{"compound": "Bi6Te6Se2S", "system": "sheet", "method": "PBEsol", "remark": "doubtful: the cell and its end members may not have kept one structure", "E_mix (reference: Bi2Te2Se and Bi2Te2S sheets of the same type) [meV atom⁻¹]": 2.300}